Calculated properties

We ran r2SCAN-D4//ωB97X-D3(BJ) on gaseous RuClBr (name: bromochlororuthenium) (remark: not checked against measurements) and found that its vertical ionization energy is 9.47 eV, its adiabatic ionization energy is 9.22 eV, its vertical electron affinity is 2.47 eV, its adiabatic electron affinity is 2.52 eV and its anion vertical detachment energy is 2.59 eV.
We ran ωB97M-V//ωB97X-D3(BJ) on gaseous ZnCl(O2CH) (name: chloro(formato)zinc) (remark: not checked against measurements) and found that its vertical ionization energy is 11.37 eV, its adiabatic ionization energy (the cation is rearranged) is 10.77 eV, its adiabatic electron affinity is 0.96 eV and its anion vertical detachment energy is 2.24 eV.